With transition-state theory on PBEsol with r2SCAN+rVV10's prefactor, we obtain for an isolated Ru adatom on Cu(111) whose top layer contains Ni at a fraction of 1/4 (remark: not checked against measurements; the added element's arrangement is assumed) an adatom hop rate per path along the easy diffusion direction at 25 °C of 740 s⁻¹, an adatom hop rate per path along the easy diffusion direction at 100 °C of 58000 s⁻¹, an adatom hop rate per path along the easy diffusion direction at 250 °C of 8.3e+06 s⁻¹ and an adatom hop rate per path along the easy diffusion direction at 400 °C of 1.3e+08 s⁻¹.